Cs₄ZnAs₂ [R-3m] | DFT-PBEsol | min. optical phonon freq. at Γ (imag. as negative) 27.38 cm-1
Ca₂ZnSi [Fm-3m] | MS-PBEl | N(E) within ~0.4 eV of E_F 0.273 states/eV per atom
EuZn₂Sn₂ [P4/nmm] | HISS | N(E) within ~0.2 eV of E_F 0.134 states/eV per atom | spin polarization P close to the Fermi level 3.54 % | maximum atom-resolved spin moment 7.009 μB
Ta₂W₃S₅Se₅ [Cm], phosphorus dopant on a selenium site (site 1 of 5), 1 in every 15 substituted | r2SCAN+SOC | N(E) within ~0.4 eV of E_F 0.285 states/eV per atom
(100) CdZn₂SSe₂ surface [I-4m2], film thickness 4.0 Å | DFT-PBEsol | ionization potential (IP) 5.55 eV
Ti2Sn [P63/mmc], Lu substituting for Ti (11-fold site), 4.17% Lu | DFT-PBEsol (remark: doubtful: the average over energy may be far from the value at the Fermi level itself, and can even change the other way) | N(E) within ~0.4 eV of E_F 0.943 states/eV per atom
TlHgAsS₃ [Cmce] | DFT-HSE06 (remark: doubtful: it includes the strain energy of another functional's geometry) | formation energy -0.27 eV/atom
Hf₂TiGeO₈ [P2/m], neutral vacancy on the oxygen sublattice (next to 1 Ge and 2 Hf), supercell of 24 atoms | DFT-r2SCAN | calculated max. energy gap near E_F 1.441 eV | calculated HOMO-LUMO gap 1.441 eV
(100) Mg₃IrCu surface [Cmcm], film thickness 4.4 Å | DFT-r2SCAN | WF 3.45 eV
Hf₂ZrS₂Se₄ [P-3m1], tantalum dopant on a zirconium site, 1 in every 4 substituted | RS-DDH | calculated HOMO-LUMO gap 0.000 eV
(010) Ru₂Co₂NiAl₅ surface [Amm2], film thickness 8.1 Å | HSE12s | N(E) within ~0.2 eV of E_F 0.315 states/eV per atom | spin polarization P close to the Fermi level 6.77 % | maximum atom-resolved spin moment 1.956 μB
Rb₂VAs₂ [Ibam], tantalum dopant on a vanadium site, 1 in every 6 substituted | DFT-PBEsol (remark: doubtful: it relaxed to a cell whose proportions differ from the given one's by over 8%) | ΔE_sub 0.15 eV
ScNiSn [P-62m], (10-10) surface, 18.5 Å film | r2SCAN+rVV10 | WF 3.81 eV
Nb₄MnFe₃ [Im-3m] | PBEsol+DMFT | max. long-lived d moment (PM state) 0.988 μB | instantaneous d-shell moment (maximum over sites) 1.934 μB | quasiparticle mass renormalization 2.339
ordered Ta₀.₂₅Nb₀.₇₅P [Cm], zirconium dopant on a tantalum site (site 2 of 2), 1 in every 4 substituted | r2SCAN+SOC (remark: doubtful: the average over energy may be far from the value at the Fermi level itself, and can even change the other way) | N(E) within ~0.4 eV of E_F 0.347 states/eV per atom
FrIBrCl [R3m], neutral Cl interstitial, 32-atom cell | DFT-HSE06 | maximum host-atom displacement 1.047 Å
ordered In₀.₃₇₅Ga₀.₃₇₅Al₀.₂₅Sb [Cm], silicon dopant on a gallium site (site 1 of 3), 1 in every 9 substituted | r2SCAN+rVV10+SOC (remark: doubtful: it includes the strain energy of another functional's geometry) | ΔE_sub 1.37 eV
SrBi₂O₄ [C2/m], arsenic dopant on an oxygen site (site 3 of 4), 1 in every 16 substituted | r2SCAN+D3(BJ)-ATM | ΔE_sub 4.81 eV
2H-VSe₂ [P6₃/mmc], neutral hydrogen interstitial, supercell of 24 atoms | r2SCAN+D3(BJ) | maximum host-atom displacement 0.075 Å
Na₂CuCaYS₄ [P-42m] | PET-OMAD-S (machine-learned potential) | formation energy -1.21 eV/atom
ScHf₃N₂ [P-3m1] | DFT (LDA) | N(E) within ~0.4 eV of E_F 0.743 states/eV per atom
Pd5Sn [Cmmm] | DFT-HSE06 | N(E) within ~0.2 eV of E_F 0.317 states/eV per atom
HfSnO4 [P2/c], (010) surface, 11.5 Å film | DFT-HSE06 | calculated direct band gap 4.503 eV
(100) ordered Zr₀.₅Ti₀.₅O₂ surface [P-42₁m], film thickness 9.4 Å | DFT-HSE06 | conduction band minimum below the vacuum level 3.97 eV